First-principles data

Calculations on an In atom (bonded to 5 O; to 6 O without the defect; 2.29 Å from the defect) at an O vacancy (charge +2; the missing O was bonded to 2 In and 2 Zn; nearest metals Zn at 2.2 Å, In at 2.3 Å, In at 2.4 Å, Zn at 2.5 Å and Zn at 3.4 Å) in InGaZnO4 (amorphous) with r2SCAN meta-GGA (remark: such values missed their lab check, which had only other elements; a learned potential made the glass) yield a ¹¹⁵In NQCC (C_Q) of -212 MHz and an electric field gradient asymmetry parameter of 0.77.